Simulation summary

At the RPBE level, RhAl (CsCl prototype), Σ3 (111)[1-10] symmetric tilt grain boundary, Ni on Al site (one solute atom per 0.61 nm²) (remark: not checked against measurements) shows an energy of the solute at its most stable segregation site minus that on a substitutional site in bulk RhAl of -0.24 eV.
At the RPBE + a wind-force scattering model level, the jump of one host Mo atom into a neighboring Mo vacancy in Mo [Im-3m] (2.73 Å jump with fractional vector 0.5, 0.5, 0.5) (remark: the same calculation in r2SCAN missed its lab check; its sign is often wrong in transition metals) shows a K (= Z*w·ρ, j ∥ jump direction, negative along the electron flow) of 71 μΩ·cm.
At the HSE06 ΔSCF on r2SCAN geometries level, an O atom (neighbours Ga at 1.87 Å (which has 4 O), Zn at 1.91 Å (5 O), In at 2.13 Å (4 O), Zn at 2.16 Å (3 O); 2.5 Å from the defect) at interstitial H (charge -1; as H on metal; nearest metals Zn at 1.7 Å, Zn at 1.9 Å, In at 2.2 Å, Zn at 2.7 Å and Ga at 3.5 Å) in amorphous In-Ga-Zn oxide (In:Ga:Zn = 1:1:2) (remark: not checked against measurements; a learned potential made the glass; usually not the lowest form at this charge; without the cell's charged background, about 0.2 eV higher per unit of positive charge) shows an O 1s core-level binding energy shift relative to the O average in the defect-free film of 0.22 eV.
At the r2SCAN+rVV10 level, an O atom (in C9H24HfN3O3; bonded to H and O) of the adsorbed product of the step O-Hf(NEtMe)3* + O3 → O-Hf(NEtMe)2(NMeCHMe-OOOH)* (earlier: Hf(NEtMe)4 binds at O-H and loses NEtMe as HNEtMe) on α-cristobalite SiO2(101) with 4.9 Q³ silanols/nm² (coverage 0.61 per nm²) (remark: the product may have lower forms) shows an O-H bond distance of 0.98 Å, an interatomic distance between bonded O atoms of 1.39 Å and a vertical offset Δz from the highest non-H atom of the pre-adsorption surface of 2.2 Å.
At the GGA-PBEsol level, cleavage along a (0001) plane doped with Zr at Co sites in hexagonal cobalt (Co) [P63/mmc] (4.78 Zr per nm² or 1 per 4 primitive cells of the plane, neutral cell, cut between atomic planes 1.98 Å apart, with Zr in the crystal before cleaving) shows a QTAIM atomic charge q(Zr) of 1.26 e, a shortest zirconium-cobalt distance of 2.457 Å, a magnetic moment on the Zr atom of 0.26 μ_B and an out-of-plane expansion at the sheet of 0.26 Å.
According to HSE06 hybrid DFT, Mn at the Y position in bixbyite yttrium oxide (in its lowest form at each charge) (remark: the supercell may bias an open shell's anisotropy; not checked against measurements) has a (0/-1) charge transition level above the VBM at -1.5% hydrostatic volume change of 2.866 eV, a (0/-1) charge transition level above the VBM at +1.5% hydrostatic volume change of 2.635 eV, a (0/-1) transition level above the valence band maximum under -2% biaxial (001) in-plane strain, for the lowest-energy orientation of 2.936 eV, a (0/-1) transition level above the valence band maximum under +2% biaxial (001) in-plane strain, for the lowest-energy orientation of 2.650 eV, a Fermi level above EV at which the stable charge state changes between 0 and -1, for the lowest-energy defect orientation at -1% strain under uniaxial stress along [110] of 2.826 eV and a Fermi level above EV at which the stable charge state changes between 0 and -1, for the lowest-energy defect orientation at +1% strain under uniaxial stress along [110] of 2.732 eV.
At the r2SCAN meta-GGA level, cubic strontium titanate (SrTiO3) [Pm-3m] (cubic perovskite structure, in shear on (110) along [1-10], other stresses relaxed) (remark: in r2SCAN the structure is unstable, or nearly so, even before it's strained) shows a strain perpendicular to the slip plane at a shear strain of 1.4% of 0.0 %, a strain perpendicular to the slip plane at a shear strain of 3.5% of 0.1 %, a strain perpendicular to the slip plane at a shear strain of 7% of 0.5 %, a strain perpendicular to the slip plane at a shear strain of 10.5% of 1.1 %, a strain perpendicular to the slip plane at a shear strain of 14% of 1.9 % and a strain perpendicular to the slip plane at a shear strain of 17.5% of 3.0 %.
At the r2SCAN+rVV10 level, a free-standing (101) film of 2 cation layers cut from tetragonal (P42/nmc) ZrO2 (indexed on a 3.6 × 3.6 × 5.2 Å cell, bare) (remark: not checked against measurements; the k-mesh can miss a band edge) shows a χ (bulk CBM, two-surface average) of 3.02 eV.
According to optB88-vdW//rev-vdW-DF2, CH3NHCH2 adsorbed on Ru(10-11) (remark: the same calculation in rev-vdW-DF2 missed its lab check) has a formation energy relative to CH4(g), NH3(g) and H2(g) of 0.63 eV.
At the r2SCAN meta-GGA level, cubic iridium (Ir) [Fm-3m] (in uniaxial strain normal to (111), lateral lattice held) (remark: not checked against measurements; in r2SCAN an instability sets in before the peak) shows an ideal strength under uniaxial strain (first maximum of the true stress) of 53.7 GPa, a critical engineering strain εc at peak tensile stress of 18 % and an ideal strength σ_max normalised to the longitudinal elastic modulus of 0.072.
At the rev-vdW-DF2//r2SCAN+rVV10 level, the etch step (*Si)SiF3 + H2O(g) → *SiH + SiF3(OH)(g) (H2O breaking the last Si-Si back bond; once the site has reacted with 2 HF) on Si(110), with one H on each top Si atom (1.25 nm² cell) (remark: not checked against measurements) shows a ΔE_ads prior to reaction (< 0 when bound) of -0.15 eV.
At the harmonic transition-state theory on r2SCAN+rVV10//rev-vdW-DF2 level, the breakup of surface-bound SiClI into surface-bound SiCl and I fragments on (021)-oriented, Si-terminated C49 TiSi2 (crystal axes chosen so that a < c < b) (remark: the same calculation in rev-vdW-DF2 missed its lab check on barriers; the saddle is mainly another motion than the bond's breaking) shows a lg(k_fwd/s⁻¹) at 200 °C of 9.8, a lg(k_fwd/s⁻¹) at 300 °C of 10.3, a lg(k_fwd/s⁻¹) at 400 °C of 10.7 and a log10(k_rev/s⁻¹) at 300 °C, per site at unit coverages of 2.4.
At the transition-state theory on r2SCAN+rVV10 level, the reaction SiMe3(NMe2) → SiMe3* + NMe2* (SiMe3(NMe2) = (dimethylamino)trimethylsilane) on unpassivated a-Al2O3 slab without adsorbates (1.11 nm² cell, gas at 10 Pa) (remark: this method missed its lab check on sticking probabilities; one patch of a glass that a learned potential made; the product can fall back, so it assumes a further step that takes 1 s) shows a log10 of the net turnover frequency in s⁻¹ at 150 °C, neglecting competing reactions of 4.0, a log10 of the net turnover frequency in s⁻¹ at 250 °C, neglecting competing reactions of 3.5, a log10 of the net turnover frequency in s⁻¹ at 350 °C, neglecting competing reactions of 2.7 and a log10 of the net turnover frequency in s⁻¹ at 450 °C, neglecting competing reactions of 0.6.
According to rev-vdW-DF2, SiH4 on clean Rh(111) (coverage 1.01 per nm², reacted: split into SiH (on Rh) and 3 × H (on Rh), 3 Si-H bonds opened) (remark: the same calculation in r2SCAN+rVV10 missed its lab check) has a reactive adsorption energy relative to the gas-phase molecule (negative = exothermic) of -3.46 eV.
At the r2SCAN meta-GGA level, an O atom (neighbours Ga at 1.82 Å (which has 3 O), In at 2.13 Å (5 O), In at 2.19 Å (6 O); 2.79 Å from the defect) at an O vacancy (charge +1; the missing O was bonded to 1 In and 2 Ga; nearest metals Ga at 1.8 Å, Ga at 2.0 Å, In at 2.5 Å, In at 3.2 Å and Ga at 3.7 Å) in amorphous InGaZnO4 (cooled at 3 K/ps) (remark: a learned potential made the glass; this form is never the stable one in HSE06) shows a Ns↑ − Ns↓ in the atom's PAW sphere of 0.003 electrons and a p spin population ρp inside the atom's PAW sphere of 0.084 electrons.
According to r2SCAN meta-GGA, a native P interstitial in gallium phosphide (GaP) (charge +1, Cs symmetry, local vibrational mode: the 2nd highest of 6 found about its light atoms, mainly a stretch of Ga-P) (remark: further local modes may be missing) has a vibration angle of the defect's P atom from a ⟨100⟩ direction of 1 °.